Computed values

Formula, Symmetry, System, Functional, Remark, Result
HfSSe, P-6m2, "neutral S vacancy, 24-atom cell", rev-vdW-DF2, -, DOS within ~0.4 eV of EF 0.208 states/eV per atom
CdSnSbBi, R3m, -, PET-MAD-S 1.6 (machine-learned potential), -, VRH shear modulus G 13.01 GPa; aggregate Young's modulus Y (VRH) 34.84 GPa; elastic tensor component C11 66.21 GPa; elastic tensor component C12 33.31 GPa; elastic tensor component C13 20.14 GPa; elastic tensor component C33 51.54 GPa
BaSrF2Cl2, Imma, "(110) surface, 4.3 Å film", HSE06@PBE, -, computed band gap 6.81 eV
Pd4SeS7, R3, -, DFT (PBE), -, heat of formation -0.20 eV per atom
trigonal HfSnS₄, #156, "point defect Sb(Sn), dopant: Sb, 25%", r2SCAN meta-GGA, doubtful, total spin magnetic moment of the cell 0.095 μB; maximum atom-resolved spin moment 0.016 μB
trigonal ordered Mg₀.₂₅Cd₀.₅Zn₀.₂₅S, #156, "point defect Vac(Zn)×, cell size N_atoms = 32", DFT (PBEsol), doubtful, total spin magnetic moment of the cell 0.105 μB; maximum atom-resolved spin moment 0.016 μB
monoclinic ordered Sc₀.₂₅In₀.₂₅Al₀.₅N, #6, "point defect Scᵢ×, cell size N_atoms = 32", DFT (PBE), doubtful, total spin magnetic moment of the cell 0.236 μB; maximum atom-resolved spin moment 0.028 μB
hexagonal ordered Sn₀.₂₅Ge₀.₇₅, #186, "point defect Vac(Ge)× (next to 3 Ge and 1 Sn), supercell size: 32 atoms, chemical potential limit: Sn-rich", DFT (PBEsol), doubtful, defect formation enthalpy ΔHf 1.64 eV
CeCuSb2, P4/nmm, "(100) surface, 4.3 Å film", DFT (PBEsol), -, magnetic moment per atom 0.21 μ_B/atom
PdNiGe2, Pmn21, "neutral Ni interstitial, 32-atom cell", DFT (PBEsol), -, max. displacement of host atoms 0.262 Å
zinc blende Si₀.₅Ge₀.₅, -, "point defect Fᵢ×, supercell size: 32 atoms, chemical potential limit: Ge-rich", r2SCAN+rVV10, -, defect formation enthalpy ΔHf -1.28 eV
(010) orthorhombic LiC surface, #71, film thickness 12.0 Å, HSE06 hybrid DFT, -, ionization energy 7.15 eV
trigonal InGa₂Bi₃, #156, "point defect Sn(Ga) (site 1 of 2), dopant: Sn, 25%", WC, -, DOS within ~0.4 eV of EF 0.254 states/eV per atom
hexagonal Nb₆AlSiC₄, #187, "point defect Zn(Al), 1 in every 4 substituted", DFT (PBE), -, lattice parameter a 3.134 Å; lattice constant c 18.74 Å; ⟨d⟩ from the doped site to its 12 NNs 3.013 Å; ΔV_atom/V_atom -0.016 %
(112̄0) hexagonal LiScS₂ surface, #187, film thickness 17.4 Å, DFT (PBEsol), -, surface energy per unit area 0.43 J/m²
trigonal ordered InAs₀.₅Sb₀.₅, #156, -, AM05, doubtful: it includes the strain energy of another functional's geometry, heat of formation -0.12 eV per atom